Task: estimate the PBEsol result for diffusion of the Ti vacancy along the (011) twin boundary in C54 TiSi2 (axes labelled shortest to longest as a, b, c) (remark: not checked against measurements).
Answer: segregation energy of the defect from the TiSi2 lattice interior (negative = trapped at the boundary) -0.34 eV